Formula & System & Theory & Shortest bond from adsorbate Mo to surface Mo [Å] & Shortest bond from adsorbate C to surface Mo [Å] & Shortest bond from adsorbate H to surface Mo [Å] & Longest C-C bond length within the adsorbate [Å] & Longest Mo-C bond length within the adsorbate [Å] & Longest C-H bond length within the adsorbate [Å] \\
\hline
Mo(cyclo[C(CHCH3)CHCHCHCHCH])(PhEt) adsorbed on Mo(110) precovered with 9.1 O per nm² & 1.75 nm² cell, PhEt: ethylbenzene & rev-vdW-DF2 & 2.65 & 2.20 & 2.02 & 1.53 & 2.43 & 1.17 \\